Calculated properties

crystal & space group & functional & formation energy [eV/atom] \\
\hline
Na5FeF8 & R-3m & PBE+U & -2.90 \\
Ag2PdH4 & No. 139 & DFT (PBEsol) & 0.12 \\
CoFe & No. 166 & DFT (PBEsol) & 0.08 \\
NbTa & P4/mmm & DFT (PBE) & 0.16 \\